Computed values

glassy Ta$_{75}$Si$_{25}$, spin-unpolarized by PBEsol on rescaled r2SCAN cells (remark: not checked against measurements; a learned potential made the glass) => ρ 14.13 g/cc
monoclinic (P21/c) ZrO2 with Sr on 3.12% of the cation sites and compensating vacancies on 1.56% of the O sites, clamped to the polar phase's (111) plane at +2% biaxial strain, in its own lowest orientation, one quasi-random Zr31SrO63 cell by r2SCAN+rVV10 => ρ 5.953 g/cc, effective frequency of the polar lattice vibrations 334 1/cm
AuAl [P2$_1$/m, no. 11], anti-site disordering, LRO parameter 0.00, ordered = 1, random = 0 by PBEsol (remark: the perfect host distorts too; the lattice partly rebuilt itself on relaxing; a cell changed shape, which a film might not allow; not fully relaxed) => mass density 10.7 g/cc, volume change relative to the perfect crystal with the same number of lattice sites (uncertainty at least 0.5 percentage points) 2.3 %
solid Ir(C13H19)(cod) (C13H19 has SMILES C=C(C)[CH-]C1=CCC2CC1C2(C)C), molecular crystal structure, sp. gr. P21, primitive cell containing 4 f.u. by rev-vdW-DF2 => ρ 1.825 g/cc, unit cell dimension along the unique axis 24.117 Å
Zn and Sn co-doped wurtzite AlN (8.33% and 8.33% of cation sites, respectively), relaxed lattice parameters and positions (zero stress), one Al$_{40}$Zn$_4$Sn$_4$N$_{48}$ SQS, no configurational averaging by r2SCAN+rVV10 => ρ 3.971 g/cc, effective polar phonon frequency perpendicular to the c axis 630 1/cm, effective polar phonon frequency along c 566 1/cm
As-doped wurtzite GaN (8.33% anion substitution), no applied stress or strain, modeled with a Ga$_{48}$N$_{44}$As$_4$ cell by r2SCAN+rVV10 => ρ 6.135 g/cc, effective polar phonon frequency perpendicular to the c axis 528 1/cm, effective polar phonon frequency along c 494 1/cm
Al$_2$Sc [Fd$\bar{3}$m, no. 227], scandium atoms randomly occupying aluminum lattice sites, Al-site fraction 9%, overall site fraction 5.9/100 by PBEsol => mass density 3.07 g/cc, volume change relative to the perfect crystal with the same number of lattice sites (uncertainty at least 0.5 percentage points) 3.4 %
PtSi [Pnma], randomly placed Si vacancies, 6.0 per 100 lattice sites, or 12% of the Si sites by PBEsol (remark: the perfect host distorts too; a cell changed shape, which a film might not allow) => mass density 12.7 g/cc, volume change relative to the perfect crystal with the same number of lattice sites (uncertainty at least 0.5 percentage points) -3.6 %